Computed values

compound	symmetry	system	method	result	lab value
δ-WN(11-20) surface	-	7.1 Å film	PBE	density of states within about 0.2 eV of the Fermi level 0.602 states/eV per atom	-
barium iridium phosphide (BaIr2P2)	I4/mmm	neutral P-site vacancy, 25-atom cell	r2SCAN	density of states within about 0.4 eV of the Fermi level 0.406 states/eV per atom	-
tungsten molybdenum silicide (WMoSi4)	P4/mmm	(101) facet, 8.9 Å film	PBE	density of states within about 0.2 eV of the Fermi level 0.454 states/eV per atom	-
β-Si3N4	P63/m	(0001) surface, 5.8 Å film	PBE0@PBE	theoretical smallest direct gap 4.463 eV	bulk Si3N4 (γ, spinel, Fd-3m): band gap 5.05 eV (direct)
Hf4C3N	Pm-3m	neutral Hf-site vacancy (next to 4 C and 2 N), 32-atom cell, from the pure elements	PBEsol	defect formation energy 7.19 eV	-
Co-Ni-Cu compound CoNiCu	P3m1	-	PBE	lattice constant a 2.503 Å; lattice constant c 6.211 Å; density 8.925 g/cm³; mean distance to the nearest neighbour 2.473 Å; shortest distance between two atoms 2.458 Å	-
AlGa2BAs4(11-20) surface	P3m1	7.7 Å film	PBEsol	ionization energy 5.15 eV	-
Mo	Im-3m	V substituting for Mo, 1 in 32	r2SCAN	lattice constant a 3.150 Å; mean distance from the doped site to its 8 nearest neighbours 2.715 Å; change in volume per atom -0.467 %	-
LiSbF2Br2(100) surface	Pmn21	7.8 Å film	PBE0@PBE	ionization energy 7.73 eV	-
MoGeSi(100) surface	I4mm	4.9 Å film	PBEsol	work function 4.80 eV	-
Cd4SSeTe2	R3m	-	r2SCAN	lattice constant a 4.444 Å; lattice constant c 43.56 Å; density 5.454 g/cm³; mean distance to the nearest neighbour 2.678 Å; shortest distance between two atoms 2.553 Å	-
indium gallium aluminum phosphide (In3GaAlP5)	Imm2	-	PBEsol	hole mass (harmonic mean over directions) 0.191 m_e; shear modulus (Hill average) 37.62 GPa; Young's modulus (Hill average) 96.44 GPa; Poisson's ratio (Hill average) 0.282; Vickers hardness (empirical estimate) 5.681 GPa	-
HgCdSeTe	P3m1	-	Stillinger-Weber (force field)	lowest optical phonon at the zone centre (negative if imaginary) 52.10 cm⁻¹	-
scandium tantalum boride (ScTaB4)	Pmmm	-	PBE	density of states within about 0.4 eV of the Fermi level 0.116 states/eV per atom	-
BN	P-6m2	two-dimensional crystal, 1 layer	HSE06@PBE	ionization energy 6.64 eV	-
gallium aluminum arsenide (Ga4AlAs5)	Cm	(11-20) facet, 6.0 Å film	HSE06@PBE	ionization energy 5.46 eV	-
hafnium zirconium titanium nitride (Hf3Zr2TiN6)	P2/m	-	LDA	density of states within about 0.4 eV of the Fermi level 0.326 states/eV per atom	-
theta-Al2O3	C2/m	N-for-O substitution (site 2 of 3), 8.33% N	PBEsol	lattice constant a 11.98 Å; lattice constant b 2.939 Å; lattice constant c 5.594 Å; mean distance from the doped site to its 3 nearest neighbours 1.848 Å; change in volume per atom 1.363 %	-
AgTlSe	Pnma	(010) surface, 7.0 Å film	PBE	mean distance to the nearest neighbour 2.729 Å; distance between the film's outermost nuclei 5.347 Å; shortest distance between two atoms 2.494 Å	-
Li2AgAl	F-43m	neutral Ag-on-Al antisite, 32-atom cell	PBEsol	mean outward shift of the defect site's first shell of neighbours 0.028 Å; largest shift of a host atom 0.111 Å	-
LaLi3PSb	P3m1	Mg-for-Li substitution (next to 6 Li, 3 P and 3 Sb), 8.33% Mg	PBE	lattice constant a 4.424 Å; lattice constant c 7.220 Å; mean distance from the doped site to its 12 nearest neighbours 2.930 Å; change in volume per atom -0.363 %	-
tungsten molybdenum oxide (WMoO4)	Cm	two-dimensional crystal, 2 layers	PBE+D3(BJ)	cleavage energy 0.47 J/m2	-
ZrTiN	Cmmm	(010) surface, 3.8 Å film	PBE	work function 3.48 eV	-
Ga4PAs2Sb	R3m	-	PET-MAD-S 1.6 (machine-learned potential)	bulk modulus 62 GPa	-